1. Nb2Mn4GeSi (space group P4/mmm): PET-OMat-S (machine-learned potential) formation enthalpy -0.21 eV/atom